formula	space group	system	functional	remark	result
gaseous TaOCl	-	name: chlorooxotantalum	PBE0-D3(BJ)//ωB97X-D3(BJ)	not checked against measurements; a ground state's spin is unsure; lacks the spin-orbit correction	vertical ionization energy 8.00 eV; adiabatic ionization energy 7.83 eV; vertical electron affinity 1.53 eV; adiabatic electron affinity 1.65 eV
excess hydrogen atom in a-Pd78Cu6Si16	-	saddle point that sets the percolation threshold energy in one cell, nearby Pd at 1.70, 1.74 and 1.75 Å, not ZPE-corrected	r2SCAN meta-GGA	this method missed its lab check on diffusion barriers; a lowest site has an imaginary mode, so a lower one may exist; for H in metallic glasses such barriers are mostly above the measured ones; a learned potential made the glass	activation energy of diffusion 0.23 eV
NH on freestanding 1L-MoS2	-	0.72 intact molecules per nm²	rev-vdW-DF2//r2SCAN+rVV10	not checked against measurements	adsorption energy (negative if bound) -2.00 eV
AcBbA BcCaB-stacked bilayer Ga2S3 (α-In2Se3 structure) with the tetrahedral sides facing each other	-	stacking listed bottom to top, anions in uppercase	rev-vdW-DF2	not checked against measurements; sensitive to the choice of valence shells	interlayer spacing between the facing atomic planes 3.129 Å
Cu(110) surface carrying 8.4 adsorbed oxygen atoms per nm², with no termination before adsorption	-	cell area 0.72 nm²	r2SCAN+rVV10	a rebuilt layer, which a real surface needn't reach; from a provisional projection	mean ICOHP of the intact back bonds to Cu before the modification (surface Cu bonded to 1 O of the added atoms) -0.84 eV; mean ICOHP of the intact back bonds to Cu after the modification (surface Cu bonded to 1 O of the added atoms) -0.75 eV
4H-YAlO3	-	unstressed	HSE06 on r2SCAN+rVV10 geometries	not checked against measurements; the 4H hexagonal cell's phonons weren't tested	energy relative to the perovskite phase 500.0 meV per formula unit
the reaction TiI2* → TiI* + I* on Al-terminated γ-TiAl(110)	-	-	r2SCAN+rVV10//rev-vdW-DF2	the same calculation in rev-vdW-DF2 missed its lab check; the energy of spin polarization is rev-vdW-DF2's; the slab's lower magnetic state isn't used	activation barrier from the adsorbed reactant 0.85 eV
borosilicate glass with an atomic ratio B:Si = 4:15 (modeled as Si30B8O72)	-	one Ar atom, static geometry at the minimum-energy site of one simulation cell, centre 3.22 Å from the closest atom of the guest-free glass, closest contact Ar···O = 3.27 Å	r2SCAN+rVV10	the glass is a bond-switching model	harmonic wavenumber of the guest with the glass held still (highest mode) 80 cm-1; harmonic wavenumber of the guest with the glass held still (2nd highest mode) 70 cm-1; harmonic wavenumber of the guest with the glass held still (3rd highest mode) 40 cm-1
tetragonal magnesium fluoride	-	F-site Cl	r2SCAN with HSE06 band edges	such peaks were too low in GaN	emission peak if radiative (electron capture at charge +1) 6.32 eV
inverse spinel zinc orthostannate	P4122, tetragonal	Zn-site In, site 4a, first shell 6 × O at 2.13 Å on average, in the dopant's best-case growth limit, with In at -0.42 eV and Zn at -0.48 eV versus their elemental reference phases	r2SCAN with HSE06 band edges + a hydrogenic model with r2SCAN's band mass	not checked against measurements	formation energy with Fermi level at valence band top (charge 0) 0.50 eV
a free-standing (110) film of 4 cation layers cut from rutile (P42/mnm) TiO2	-	2×1 cell, with 2 HCl taken up on each face per 38 Å² cell	one-shot HSE06 on r2SCAN+rVV10 orbitals and geometries	this method missed its lab check; sensitive to the arrangement of H; the k-mesh can miss a band edge	ionisation energy (from the bulk band edge, mean of both faces) 8.15 eV
TiCl4 adsorbed on a free sheet of graphene	-	coverage 0.77 per nm², intact	r2SCAN+rVV10	-	deformation energy of the surface 0.00 eV; deformation energy of the adsorbate 0.00 eV; interaction energy of the deformed adsorbate and surface -0.40 eV; nonlocal dispersion term of the adsorption energy -0.28 eV; zero-point energy change on adsorption 0.01 eV; highest harmonic wavenumber of the adsorbate 499 cm-1